Computed values

the reaction RhH(CO)3* → Rh(CO)3* + H* on Rh(111) was studied in optB88-vdW//rev-vdW-DF2 (remark: this method puts whole depositions too far uphill), where its reaction energy (each species adsorbed separately) equals -0.31 eV. An O atom (bonded to 2 In and 1 Zn; 3.27 Å from the defect) at an O vacancy (charge 0; the missing O was bonded to 1 In, 1 Ga and 2 Zn; nearest metals Zn at 1.6 Å, Zn at 1.7 Å, In at 2.1 Å, Ga at 2.9 Å and Ga at 3.7 Å) in amorphous In-Ga-Zn oxide (In:Ga:Zn = 1:1:2) was studied in r²SCAN (remark: not checked against measurements; a learned potential made the glass; includes a lasting rearrangement of the glass; with the core hole its sign may differ), where its initial-state O 1s binding-energy shift (relative to its element's mean in the defect-free film) equals -0.22 eV and its initial-state O 1s binding-energy shift (relative to the same atom without the defect) equals 0.18 eV. interstitial H near the interface of h-BN on monolayer MoS2 (3.6 Å into the h-BN from interface 2, bonded to 1 N at charge +1, bonded to 2 B at charge -1, Fermi level at the VBM of monolayer MoS2, against H2 molecules) was studied in r²SCAN+rVV10 (remark: one site in one model; not converged with the cell's size; not checked against measurements), where its formation energy (charge 0) equals 2.53 eV and its formation energy (charge -1) equals 4.10 eV. Within RPBE, magnesium substituting for aluminum in θ-copper dialuminide [I4/mcm] (remark: not checked against measurements) is found to have a relaxation volume of 4.4 Å³, a slope of the formation energy with tensile biaxial strain in the (001) plane of -45 meV/% and a slope of the formation energy with tensile strain under uniaxial stress along [100] of -15 meV/%. Within ωB97M-V with measured sublimation enthalpies, the reaction Ir(C2H4)2Cp(g) + 20 N2O(g) → Ir(s) + 9 CO2(g) + 9/2 H2(g) + 20 N2(g) + 2 H2O(g) (remark: this method missed its lab check) is found to have a reaction enthalpy at 298 K of -61.62 eV. the aqueous conversion of [Zn(C6H4N3)(H2O)5]⁺ (octahedral, singlet, ligand bound by 1 ring N) to [Zn(C6H4N3)(H2O)4]⁺ (trigonal bipyramidal, singlet, ligand bound by 1 ring N) (balanced by liquid water; ligand, in any protonation state: benzotriazole) was studied in r²SCAN-D4/SMD//B3LYP-D4 with no outer waters (remark: not checked against measurements), where its standard Gibbs energy change at 25 °C equals 6.7 kJ/mol. Within r²SCAN, a Ga atom (bonded to 5 O; to 6 O without the defect; 2.31 Å from the defect) at an O vacancy (charge 0; the missing O was bonded to 1 In and 3 Ga; nearest metals Ga at 1.8 Å, Ga at 2.3 Å, Ga at 2.3 Å, In at 2.4 Å and Ga at 3.6 Å) in non-crystalline InGaZnO4 (remark: such values missed their lab check; a learned potential made the glass; it may ionize in a larger cell) is found to have a quadrupole coupling C_Q of ⁷¹Ga of 16.5 MHz and a field-gradient asymmetry η of 0.33. Within HSE, an O vacancy near the interface of amorphous SiO2 on amorphous InGaZnO4 (model 2) (1.3 Å into the amorphous InGaZnO4 from interface 2, total charge 0, reaction: the O vacancy + H2 → 2 H on its cations) (remark: one path at one site in one model; an end point may not be fully relaxed; more than one step, with one saddle converged; not checked against measurements) is found to have a reverse barrier of 1.41 eV. The complex formed by an indium vacancy defect and an oxygen vacancy defect in c-diindium trioxide (charge 0, spin 1/2, on the In site with 6 O at a mean 2.19 Å, about C1 symmetry, nucleus: O with 3 In at 2.17 to 2.28 Å, with the most spin) was studied in HSE (remark: this charge is never the stable one), where its principal ¹⁷O hyperfine value (smallest in size) equals 79.6 MHz, its principal ¹⁷O hyperfine value (middle in size) equals 80.0 MHz, its principal ¹⁷O hyperfine value (largest in size) equals -315 MHz and its core-polarization part of the isotropic ¹⁷O hyperfine coupling equals 114 MHz. An O atom (bonded to 2 In and 2 Ga; to 1 In and 2 Ga without the defect; 3.89 Å from the defect) at interstitial H (charge -1; as a hydroxyl; nearest metals In at 2.6 Å, Ga at 2.6 Å, Ga at 2.8 Å, In at 2.8 Å and In at 3.1 Å) in amorphous indium gallium zinc oxide with an atomic ratio of In:Ga:Zn = 10:1:1 was studied in r²SCAN (remark: such values missed their lab check; a learned potential made the glass; it may ionize in a larger cell; metals trap two of the electrons, and in HSE06 such forms are almost never as stable as charge +1; includes a lasting rearrangement of the glass), where its quadrupole coupling C_Q of ¹⁷O equals 3.15 MHz and its field-gradient asymmetry η equals 0.57. The band of the C-C stretch of CH bonded to two C (mixed with the bend of CH bonded to two C; skeletal bend at Si bonded to C and three O; the 3rd highest in wavenumber of 4 such; one mode per cell) at the reacting site after the step O-H* + SiPh(OMe)3 → O-SiPh(OMe)2* + MeOH on α-cristobalite SiO2(101) with 4.9 single silanols per nm² (1.6 nm² cell) was studied in GGA-PBEsol (remark: not checked against measurements; the product may have lower forms), where its infrared intensity (per cell, field normal to the surface) equals 0.7 km/mol. Within rev-vdW-DF2, nitrogen atom replacing selenium in a free-standing 2H-MoSe2 monolayer (remark: a lower bound, as the guest's own compounds aren't counted; not checked against measurements) is found to have a formation energy when neutral (Mo-rich, with N from N2 gas) of 0.40 eV and a formation energy when neutral (Se-rich, with N from N2 gas) of 1.33 eV. the gas-phase ion-pair formation e⁻ + Ag(CNMe) → Ag⁺ + CNMe⁻ (as loosely held pieces) + e⁻ (CNMe: methyl isocyanide) was studied in CCSD(T)//ωB97X-D3(BJ) (remark: not checked against measurements), where its thermochemical threshold energy at 0 K equals 8.01 eV. A Zn atom (bonded to 4 O; 2.48 Å from the defect) at interstitial H (charge -1; as a hydroxyl; nearest metals In at 2.4 Å, Zn at 2.5 Å, In at 2.5 Å, In at 2.8 Å and In at 2.9 Å) in amorphous indium gallium zinc oxide with an atomic ratio of In:Ga:Zn = 4:1:1 was studied in HSE06 on r²SCAN geometries (remark: such values missed their lab check; a learned potential made the glass; metals trap two of the electrons, and in HSE06 such forms are almost never as stable as charge +1; includes a lasting rearrangement of the glass), where its quadrupole coupling C_Q of ⁶⁷Zn equals 32.7 MHz. A surface Mo atom (bonded to 10 Mo, and to C of the adsorbate; level with the adsorbate-free surface's top heavy atom) beside the adsorbed product of the step C5H5* → C5H4* + H* (earlier: Cp is adsorbed alone) on bare Mo(110) (coverage 0.89 per nm²) was studied in r²SCAN+rVV10 (remark: the product may have lower forms), where its shortest bond length Mo-Mo equals 2.61 Å, its longest bond length Mo-Mo equals 3.17 Å and its bond length Mo-C (to the adsorbate) equals 2.49 Å. Interstitial Ti in wurtzite GaN [P63mc] (charge +1, spin 3/2, about C3v symmetry, nucleus: Ga with 4 N at 1.92 to 2.04 Å and 1 Ti at 2.56 Å, 2.56 Å from the atom with the most spin, mean of 3 alike) was studied in DD-PBE0 on HSE06 geometries (remark: the ground state is unsure; the isotropic part lacks core polarization), where its isotropic ⁶⁹Ga hyperfine coupling a equals -14.9 MHz and its axial ⁶⁹Ga hyperfine coupling b (A∥ = a + 2b) equals 3.10 MHz.